DFT results

- AcS2 in P-1: DFT (r2SCAN) mass density 6.24 g/cm3, energy above the lowest-energy combination of other phases 28 meV per atom, cohesion energy 5.28 eV/atom
- NiCa₂Si₃ (0 1 2) in Fmmm, spin-unpolarized: DFT (r2SCAN) electron work function 3.78 eV
- CrS in C2/c: DFT (r2SCAN) magnetic moment 0.00 Bohr magnetons per atom
- RuAu₂O₃ in Pm: DFT (r2SCAN) volume per atom 13.4 Å³/atom
- NbB6 in R-3m: DFT (r2SCAN) volume per atom 8.3 Å³/atom
- MnTa₁₈Ti₈ in Im-3m: DFT (r2SCAN) magnetic moment 0.00 Bohr magnetons per atom
- NbTi₂Zr in P6/mmm: DFT (r2SCAN) volume per atom 19.2 Å³/atom
- BaB₃C₂N in Amm2: DFT (r2SCAN) mass density 3.66 g/cm3, cohesion energy 6.45 eV/atom, D(EF) 0.012 per eV per atom
- Rb3AuO in P63/mmc: DFT (r2SCAN) mass density 4.66 g/cm3, cohesion energy 2.47 eV/atom
- Co2Sb2O5 in P21/c: r2SCAN+U+rVV10 mass density 5.46 g/cm3, energy above the lowest-energy combination of other phases 132 meV per atom
- NiPd11Tl4H3 in Pmmm: DFT (r2SCAN) formation enthalpy -0.23 eV/atom
- Si₃B₂₂C₄ in Cm: diffusion Monte Carlo on cohesion (with LDA's fixed nodes) cohesive energy E_coh from diffusion quantum Monte Carlo 6.12 eV/atom